DFT results

[LDA] NbWRu2O8 (Pmmm), neutral vacancy on the Ru sublattice (VRu) (site 2 of 2), 36-atom cell, from the pure elements (remark: doubtful: it includes the strain energy of another functional's geometry): formation energy E_f = 1.56 eV
[r²SCAN] Sc2IrAl (Fm-3m), neutral Sc vacancy, 32-atom cell, from the pure elements: formation energy E_f = 0.88 eV
[r²SCAN+SOC] In3GaPSb3 (R3m), neutral Ga interstitial (Ga_i), 32-atom cell, from the pure elements (remark: doubtful: it includes the strain energy of another functional's geometry): formation energy E_f = 1.76 eV
[HSE06] PdAu7Ag4 (P-1), neutral vacancy on the Au sublattice (VAu) (site 3 of 4), 24-atom cell, from the pure elements (remark: doubtful: it includes the strain energy of another functional's geometry): formation energy E_f = 0.86 eV
[MS-B86bl] Ta2Sn3Se10 (P-3m1), neutral Ta-on-Sn antisite (site 2 of 2), 45-atom cell, from the pure elements (remark: doubtful: it includes the strain energy of another functional's geometry): formation energy E_f = -1.07 eV
[r²SCAN] In2Ga5As2Sb5 (Imm2), neutral As-on-Sb antisite (next to 4 Ga), 28-atom cell, from the pure elements: formation energy E_f = -0.21 eV
[HSE06] In2Ga2SnO8 (C2/m), neutral O vacancy (next to 1 In and 2 Sn), 39-atom cell, from the pure elements (remark: doubtful: it includes the strain energy of another functional's geometry): formation energy E_f = 3.81 eV
[r²SCAN] SrY2Te4 (P2/m), neutral Y vacancy (site 1 of 2), 28-atom cell, from the pure elements: formation energy E_f = 6.70 eV
[LDA] InGaBP3 (Imm2), neutral Ga-on-P antisite defect (GaP) (next to 2 B), 30-atom cell, from the pure elements (remark: doubtful: it includes the strain energy of another functional's geometry): formation energy E_f = 0.58 eV
[r²SCAN] Fe2ZnAl (P4/mmm), neutral Zn-on-Fe antisite defect (ZnFe), 32-atom cell, from the pure elements: formation energy E_f = 0.33 eV
[r²SCAN] Ti3In (Fm-3m), neutral Ti-on-In antisite, 32-atom cell, Ti-rich (remark: doubtful): formation energy E_f = -0.05 eV
[PBEsol] ordered GaTe0.5Se0.5, neutral Ga-on-Te antisite defect (GaTe) in a sheet, 32-atom cell, from the pure elements: formation energy E_f = 2.26 eV